DFT results

Crystal & Symmetry & Theory & N(E) within ~0.2 eV of E_F [states/eV per atom] \\
\hline
Hf2V2SiGe & I4mm, #107 & HSE06 hybrid DFT & 0.343 \\